## In3Ga2AlP4Sb2 in Cm
AM05 results
remark: doubtful: it includes the strain energy of another functional's geometry
energy of mixing ΔE_mix (reference states: In5AlP4Sb2 and Ga5AlP4Sb2, both in space group Cm): 22.57 meV per atom